We ran B2GP-PLYP-D3(BJ)//ωB97X-D3(BJ) on the gas-phase dissociation Mo(CO)₅(thf) → Mo(CO)₅ + THF (thf: tetrahydrofuran) (remark: not checked against measurements) and found that its BDE(0 K) is 1.25 eV. When the gas-phase dissociation SnCl2(NHMe2) → SnCl(NHMe2) + Cl is calculated with CCSD(T)//ωB97X-D3(BJ) (remark: not checked against measurements), the BDE(0 K) is 4.17 eV. When the gas-phase dissociation P(NH2)(OtBu)2 → P(OtBu)2 + NH2 is calculated with PBE0-D3(BJ)//ωB97X-D3(BJ) (remark: not checked against measurements), the BDE(0 K) is 3.46 eV. When the dissociation of TaFCl₄ into TaFCl₃ and Cl in the gas phase is calculated with CCSD(T)//ωB97X-D3(BJ) (remark: not checked against measurements), the BDE(0 K) is 3.82 eV.